Simulation summary

## Nb6BiSb in Pm-3, -0.5% biaxial strain in the (001) plane
PBEsol results
volume: 18.1 Å³ per atom

## FePd2PtNi4 in P4mm, +2.25% uniaxial strain along [001]
PBE results
net magnetic moment: 0.82 μB per atom

## GaAl3N2As2 in Fmm2, #42, +4.5% shear strain between [001] and [010]
PBE results
calculated band gap: 0.00 eV

## Al10Cu4Ru in R-3m, #166
r2SCAN results
density of states within about 0.4 eV of the Fermi level: 0.326 states/eV per atom